First-principles data

InGa2N3 in P3m1, +1.2% uniaxial strain along [1-100] by DFT-PBEsol → ⟨ε⊥⟩ -0.318 %
AgAl in P-6m2, uniaxial [0001] strain of +2.4% by DFT-PBE → ⟨ε⊥⟩ -0.679 %